Sb, (0001) film, about 7 Å thick, with Sn for the outermost Sb
functional: DFT-LDA
density of states within about 0.2 eV of the Fermi energy: 0.646 states/eV per atom

hexagonal zirconium sulfide ZrS (P63/mmc, No. 194)
functional: WC
density of states within about 0.2 eV of the Fermi energy: 0.414 states/eV per atom
average band velocity magnitude at EF: 3.720 10⁵ m/s